brucite (MgH2O2), free-standing 2D crystal, 1L
functional: PBE0@PBE
computed band gap: 5.6 eV